* ZrPtGe (P-62m), with the lattice vectors of ZrNiGe: r²SCAN average nearest-neighbor distance 2.542 Å, mean distance d_avg of the 12 nearest atoms from the Pt site 2.803 Å
* BaAu2BAs (I4mm), with the lattice vectors of BaIr2BAs: r²SCAN average nearest-neighbor distance 2.506 Å, mean distance d_avg of the 2 nearest atoms from the Au site 2.207 Å
* Hg2Zn3Se4Te (R3m), +1% biaxial strain in the (0001) plane, other dimensions held: r²SCAN average nearest-neighbor distance 2.554 Å, distance from mercury to the closest atom in its first coordination shell 2.656 Å, maximum distance from Hg to its first-shell neighbors 2.671 Å
* CsKAg2ZrS4 (P2), under biaxial strain of +2.4% in the (010) plane, other dimensions fixed: r²SCAN average nearest-neighbor distance 2.720 Å, distance from sulfur to the closest atom in its first coordination shell 2.425 Å, maximum distance from S to its first-shell neighbors 2.637 Å